Calculated properties

When the Ca vacancy in clinopyroxene CaZnGe<sub>2</sub>O<sub>6</sub> (space group C2/c, monoclinic) is calculated with r2SCAN with HSE06 band edges (remark: further charges may be stable), the emission bandwidth at 300 K for electron capture by a center of charge -1 is 0.68 eV. When H in an interstitial position in ordered Mg<sub>0.4</sub>Cd<sub>0.6</sub>Se (space group I-4m2, tetragonal) is calculated with r2SCAN+rVV10 with HSE06 band edges, the E(−1/+1) - E<sub>VBM</sub> is 1.66 eV and the E<sub>CBM</sub> - E(−1/+1) is 0.60 eV. When the (001) surface of MgHgZn2Se4 (space group I-42m) (ending in half a plane of Zn over 2 Se) is calculated with r2SCAN+rVV10, the surface formation energy is 0.63 J/m^2. When a Co dopant on a Mg site in ordered Mg<sub>0.75</sub>Cd<sub>0.25</sub>Te (space group P-4m2, tetragonal) (Wyckoff 2f, x = 0.5, y = 0.5, z = 0.25) is calculated with r2SCAN+rVV10 with HSE06 band edges, the unpaired electron number in the q = +1 state is 4, the unpaired electron number in the q = 0 state is 3 and the unpaired electron number in the q = -1 state is 2. We ran r²SCAN on the (011) surface of CaBiVO5 (space group Pbca) (ending in O over CaV) and found that its outward shift δz of outer O atoms with respect to mid-slab is 0.19 Å. When migration of the Cu interstitial in Ca1 Cu1 S1 Te2 Y1 (space group Cmcm, orthorhombic) (ion charge: 1, path: the easiest that leads in all three directions) is calculated with r2SCAN on a learned potential's paths, the E<sub>m</sub> (3D) is 1.20 eV. When double perovskite La<sub>2</sub>CoFeO<sub>6</sub> (10-14) (space group R-3, rhombohedral) (outermost layer 2 O, subsurface La<sub>2</sub>CoFeO<sub>2</sub>) is calculated with r2SCAN+U, the height of occupied surface states above the valence-band maximum (VBM) is 0.15 eV and the mean in-plane tensile surface stress is 1.3 N/m. We ran r2SCAN with HSE06 band edges on the N vacancy in w-AlN (at the chemical potential limit most favorable to the defect) and found that its defect formation energy at mid-gap is 1.79 eV.